Computed values

* brannerite-type MnV2O6 (C2/m): r²SCAN (remark: the magnetic order is undecided) magnetization M 0.0 μB per atom
* PaMnSi2 (Cmcm, no. 63): r²SCAN magnetization M 0.0 μB per atom
* Sr3Ir (Pnma, no. 62): r2SCAN+rVV10 magnetization M 0.0 μB per atom
* Co2Al (P4/mmm): r²SCAN magnetization M 0.8 μB per atom